DFT results

According to LAK, TeSe5 in C2 (remark: doubtful: it includes the strain energy of another functional's geometry) has an energy of mixing from Te and Se in the P3121 structure of 3.363 meV/atom.

According to LDA, TeSe in C2 has an energy of mixing from Te and Se in the P3121 structure of -16.99 meV/atom.

At the PBE level, TeSe2 in C2 (remark: doubtful: the cell and its end members may not have kept one structure) shows an energy of mixing from Te and Se in the P3121 structure of -12.46 meV/atom.